First-principles data

AlGa3Sn4S4 (aluminum gallium tin sulfide) in Pm, No. 6; BEEF-vdW; mean density of states in a window of roughly ±0.4 eV centred on EF 0.316 states/eV per atom
In3NAsSb in Cm; r²SCAN; mean density of states in a window of roughly ±0.4 eV centred on EF 0.170 states/eV per atom; energy difference ΔE with respect to the Cm arrangement having 33% dissimilar-atom pairs -0.991 meV atom⁻¹
TiPdGe (titanium palladium germanide) in Pnma, No. 62; SCAN; mean density of states in a window of roughly ±0.4 eV centred on EF 0.413 states/eV per atom
Ti-Nb-Al compound Ti3NbAl8 in Cm, No. 8, -1% axial strain in the [010] direction; r²SCAN; mean density of states in a window of roughly ±0.4 eV centred on EF 0.406 states/eV per atom; elastic strain energy 0.952 meV atom⁻¹; uniaxial stress (tension positive) -1.767 GPa
AgIn5 in I4/mcm; MS1 (remark: doubtful); mean density of states in a window of roughly ±0.4 eV centred on EF 0.361 states/eV per atom
Ga2B5N6P in R3m, No. 160, -1% (0001) biaxial strain; r²SCAN; mean density of states in a window of roughly ±0.4 eV centred on EF 0.040 states/eV per atom; elastic strain energy 3.157 meV atom⁻¹; avg. in-plane stress (+ = tension) -5.764 GPa
Fe6ZrGe4 (iron zirconium germanide) in R-3m, No. 166, ↑↑ spin arrangement; PBEsol; mean density of states in a window of roughly ±0.4 eV centred on EF 1.075 states/eV per atom; spin polarisation in the vicinity of the Fermi level -35.04 %; max. atomic spin moment ms 1.746 μB
Ni-Ag-In compound Ni3AgIn4 in P4/mmm, No. 123, P4/mmm chemical order, 50% hetero-pairs; LAK; mean density of states in a window of roughly ±0.4 eV centred on EF 0.387 states/eV per atom
Al3SbAs2 in P-3m1, No. 164, P3m1 chemical order, 17% hetero-pairs; LDA; mean density of states in a window of roughly ±0.4 eV centred on EF 0.334 states/eV per atom
FeSb2O6 in P42/mnm; PBEsol; mean density of states in a window of roughly ±0.4 eV centred on EF 0.236 states/eV per atom; spin polarisation in the vicinity of the Fermi level -83.88 %; max. atomic spin moment ms 3.665 μB
FeSn2 (iron distannide) in Fddd, No. 70; optB88-vdW (remark: doubtful: the average over energy may be far from the value at the Fermi level itself, and can even change the other way); mean density of states in a window of roughly ±0.4 eV centred on EF 0.710 states/eV per atom
Ti2Ta2Se7Te in Pm, No. 6, -3% (001) biaxial strain; rev-vdW-DF2; mean density of states in a window of roughly ±0.4 eV centred on EF 0.476 states/eV per atom; elastic strain energy 17.84 meV atom⁻¹; avg. in-plane stress (+ = tension) -4.140 GPa
CoAuInSb in Pmn21; PBEsol; mean density of states in a window of roughly ±0.4 eV centred on EF 0.598 states/eV per atom
Mo-W-Ir-Ni compound MoW5Ir4Ni2 in Cm, No. 8, -1.2% (001) biaxial strain; r²SCAN; mean density of states in a window of roughly ±0.4 eV centred on EF 0.697 states/eV per atom; elastic strain energy 5.675 meV atom⁻¹; avg. in-plane stress (+ = tension) -5.361 GPa
Co3Si (cobalt silicide) in Pm-3m, No. 221, FM; MS1; mean density of states in a window of roughly ±0.4 eV centred on EF 0.475 states/eV per atom; spin polarisation in the vicinity of the Fermi level -29.95 %; max. atomic spin moment ms 1.238 μB
Hf2ZrCr3N6 (hafnium zirconium chromium nitride) in P-62m, No. 189; r²SCAN (remark: doubtful: the average over energy may be far from the value at the Fermi level itself, and can even change the other way); mean density of states in a window of roughly ±0.4 eV centred on EF 0.638 states/eV per atom
V2WN3 (vanadium tungsten nitride) in P3, No. 143, -1% (0001) biaxial strain; LDA; mean density of states in a window of roughly ±0.4 eV centred on EF 0.577 states/eV per atom
Pt-Ni-Zn compound Pt2NiZn in I4/mmm, No. 139, non-spin-polarized; r²SCAN (remark: doubtful: the average over energy may be far from the value at the Fermi level itself, and can even change the other way); mean density of states in a window of roughly ±0.4 eV centred on EF 1.132 states/eV per atom
TiTa3Co7Cu in P3m1; r²SCAN; mean density of states in a window of roughly ±0.4 eV centred on EF 1.071 states/eV per atom; spin polarisation in the vicinity of the Fermi level -3.95 %; max. atomic spin moment ms 1.542 μB
InC4S2F2 in P-1, No. 2; vdW-DF-C09; mean density of states in a window of roughly ±0.4 eV centred on EF 0.119 states/eV per atom
La-Y-Bi compound LaY5Bi6 in C2/m, No. 12, -1.6% axial strain in the [100] direction; WC; mean density of states in a window of roughly ±0.4 eV centred on EF 0.180 states/eV per atom
Sc3Ti5N8 (scandium titanium nitride) in R-3m, No. 166; SOGGA; mean density of states in a window of roughly ±0.4 eV centred on EF 0.340 states/eV per atom
Sr-Ag-Al-Ga compound Sr4Ag6AlGa in Fmm2, No. 42; r²SCAN; mean density of states in a window of roughly ±0.4 eV centred on EF 0.537 states/eV per atom
Nb4VC3 in P63/mmc, on the lattice of Nb4AlC3; PBEsol; mean density of states in a window of roughly ±0.4 eV centred on EF 0.573 states/eV per atom; spin polarisation in the vicinity of the Fermi level 6.51 %; max. atomic spin moment ms 1.644 μB